Calculated properties

r2SCAN+rVV10 run on adsorbate-free Ge(001)-(2×1), reaction AlCl3(g) → AlCl2* + Cl* (dissociative adsorption; the two halves go to the two atoms of one dimer) at whichever two nearby dimer atoms give the lowest path (bare Ge and bare Ge), lateral cell area of 2.56 nm² (remark: the saddle may be that of another motion) finished: R(Al-Ge) in the transition-state geometry, new bond = 2.41 Å, R(Cl-Ge) in the transition-state geometry, new bond = 2.20 Å, R(Al-Cl) in the transition-state geometry, bond broken = 4.17 Å, ν_i(TS), lower bound = 17 cm-1
r2SCAN+rVV10 run on pristine CoSi2(111) terminated by a complete Si–Co–Si triple layer, Cl atom (in Cl2OW; bonded to W) of reacted WOCl4 (split into Cl2OW (on Co and Si), Cl (on Si) and Cl (on Co and Si)), adsorbed at an areal density of 0.91/nm² (remark: other products may be lower) finished: interatomic distance between bonded Cl and W atoms = 2.30 Å, height relative to the topmost heavy atom of the surface before adsorption = 3.1 Å
rev-vdW-DF2 run on α-cristobalite SiO2(101) with 4.9 single silanols per nm², band of the bend of OH bonded to Al and Si (one mode per cell) at the reacting site after the step Al-O-H* + HfCl4 → Al-O-HfCl3* + HCl (earlier: AlMe3 monomer binds at O-H and loses Me as CH4, then H2O replaces the grafted group's Me with OH, releasing CH4 (twice)), 1.6 nm² cell (remark: not checked against measurements; the product may have lower forms) finished: I_IR per cell (E ⊥ surface) = 110 km/mol
HISS run on α-quartz GeO2 [P3121, no. 152], Mg_Ge defect, N↑ − N↓ equivalent to 1 μB at q = -1 and 0 μB at q = -2 (remark: such values missed their lab check) finished: E_em for electron capture at q = -1 (vertical, if radiative) = 1.82 eV, vertical photoionization energy for electron emission from charge state -2 = 4.63 eV, classical (Franck-Condon) emission energy for radiative hole capture at charge -2 = 2.28 eV, vertical optical ionization energy, hole to the valence band, initial charge state -1 = 5.10 eV